formula	symmetry	functional	static dielectric constant
Cu3Li2Na3O12Ti4	P-1, #2	r2SCAN+U	20.9